Computed values

lithium zinc niobate (LiZnNbO4) (P4_122) (biaxially strained by -0.5% in the (100) plane) was studied in SevenNet-0 (machine-learned potential), where its strain energy equals 0.311 meV/atom and its average in-plane stress (tensile positive) equals -0.870 GPa.
Ga3AlAs4 (P-4m2) (+2% biaxial strain in the (001) plane) was studied in r2SCAN+D3(BJ), where its strain energy equals 6.731 meV/atom and its average in-plane stress (tensile positive) equals 2.337 GPa.
SbBN2 (R3m) (biaxially strained by -2.4% in the (0001) plane) was studied in PET-OMAD-S (machine-learned potential), where its strain energy equals 21.38 meV/atom and its average in-plane stress (tensile positive) equals -14.11 GPa.
Within Stillinger-Weber (force field), HgCd2S2Se (P3m1) (applied [0001]–[11-20] shear of +1.5%) is found to have a strain energy of 0.529 meV/atom and a σ_shear of 0.434 GPa.
KYS2 (R-3m) (-1.5% biaxial strain in the (0001) plane) was studied in PET-OMat-S (machine-learned potential), where its strain energy equals 3.794 meV/atom and its average in-plane stress (tensile positive) equals -1.573 GPa.
NiAuSn6Bi2 (C2) (under biaxial strain of -2.25% in the (010) plane, other dimensions fixed) was studied in DFT-PBEsol (remark: doubtful), where its strain energy equals 13.09 meV/atom.
Within PET-OMAD-S (machine-learned potential), InGaAlP3 (Imm2) (biaxially strained by +3% in the (001) plane) is found to have a strain energy of 12.36 meV/atom and an average in-plane stress (tensile positive) of 2.924 GPa.
ordered InTe0.125S0.125Se0.75 (R3m) (biaxially strained by -3% in the (0001) plane) was studied in PET-OMat-S+D3(BJ) (machine-learned potential), where its strain energy equals 13.15 meV/atom and its average in-plane stress (tensile positive) equals -2.483 GPa.